Q: What does PET-MAD, by classical dynamics give for CsLiHg2Br6 (space group P1) (element: Li, temperature: 400, vacancies: 2) (remark: an upper limit)?
A: The log10 of Li's tracer diffusion coefficient (or its upper limit) at 400 K with 2% of its sites empty, in dynamics under a universal potential is -7.65 cm²/s and the log10 of Li's ionic conductivity (or its upper limit) at 400 K with 2% of its sites empty, in dynamics under a universal potential is -3.55 S/cm.